tetragonal (P42/nmc) HfO2 with Ca on 6.25% of the cation sites and Ta on 12.5% of the cation sites, stress-free, one quasi-random Hf26Ta4Ca2O64 cell / r2SCAN+rVV10 (remark: the tetragonal cell is distorted, and is tetragonal only on average) / average Born effective charge of Ta 6.20 e / average Born effective charge of Hf 5.24 e / average Born effective charge of Ca 2.54 e / average Born effective charge of O -2.59 e